Calculated properties

At the ωB97M-V/SMD//B3LYP-D4 level, the aqueous cleavage of the Si-O bond of Si(GeH3)3-OH (a cluster model of SiGe) by F⁻ (3 further explicit waters, etchant at 1 mol/L, associative path) (remark: this method missed its lab check) shows a Gibbs energy barrier at 25 °C (largest rise from the reactants or any minimum reached first) of 85.8 kJ/mol, a log10 of the Eyring rate per bond in s⁻¹ (25 °C, 1 mol/L of etchant) of -2.2 and a log10 of the second-order Eyring rate constant per bond in L mol⁻¹ s⁻¹ (25 °C, dilute limit) of -2.2.

According to LC-ωPBE-D3(BJ)/SMD//B3LYP-D4, the oxidation of the Si–Ge bond in the SiGe cluster model SiH(GeH3)(OH)-GeH3 by ClO⁻ in water (3 extra explicit H2O, [etchant] = 1 M, multistep oxidation, not the lowest path found) (remark: this method missed its lab check; only the oxidant's O transfer was searched, and its Cl transfer may be much faster; ωB97M-V's barriers for Ge and SiGe are far above those from measured etch rates) has a Gibbs energy barrier at 25 °C (largest rise from the reactants or any minimum reached first) of 66.2 kJ/mol.

According to ωB97M-V/C-PCM//B3LYP-D4, the aqueous-phase hydrolysis of the Si-C linkage by H3O⁺ in the Si(OH)3-CH3 cluster representing a low-κ organosilicate dielectric (+2 explicit H2O, [etchant] = 1 mol/L, alternative to the lowest-barrier path, dissociative) (remark: this method missed its lab check; probably too high, as the hydronium must stay beside the bond) has a Gibbs energy barrier at 25 °C (largest rise from the reactants or any minimum reached first) of 170.1 kJ/mol.

At the DLPNO-CCSD(T)/CBS//B3LYP-D4 plus ωB97M-V/SMD solvation level, the aqueous cleavage of the Si-O bond of SiH2(GeH3)-OH (a cluster model of SiGe) by F⁻ (3 further explicit waters, etchant at 1 mol/L, associative path) (remark: this method missed its lab check; rough, as its top isn't a saddle) shows a Gibbs energy barrier at 25 °C (largest rise from the reactants or any minimum reached first) of 84.7 kJ/mol and a log10 of the Eyring rate per bond in s⁻¹ (25 °C, 1 mol/L of etchant) of -2.0.